Simulation summary

Formula	Case	Theory	Remark	Local density of states at the Fermi energy in cation plane 13 [per eV per cation]	Local density of states at the Fermi energy in cation plane 14 [per eV per cation]	Local density of states at the Fermi energy in cation plane 15 [per eV per cation]	Local density of states at the Fermi energy in cation plane 16 [per eV per cation]	Local density of states at the Fermi energy in cation plane 17 [per eV per cation]
tetragonal PbTiO3(001) thin film (space group P4mm) with platinum (001) top and bottom electrodes shorted together	17 cation planes thick, ending in PbO, fcc Pt strained to fit the film, single domain, with Ba in place of all the outermost cations at its top interface, polarized away from the top interface, planes counted from the interface that the polarization points away from	r2SCAN+rVV10	not checked against measurements; an interface reacted	6.8e-05	0.00056	0.0024	0.0094	0.10
a shorted capacitor of tetragonal (P4mm) PbTiO3 (001) between SrO-ended SrRuO3(001) electrodes	17 cation planes thick, ending in TiO2, cubic perovskite SrRuO3 strained to fit the film, abrupt single-domain model, with Al in place of all the outermost cations at its top interface, polarized toward the top interface, planes counted from the interface that the polarization points away from	r2SCAN+rVV10	not checked against measurements	1.7e-05	7.9e-05	0.00077	0.0029	0.00055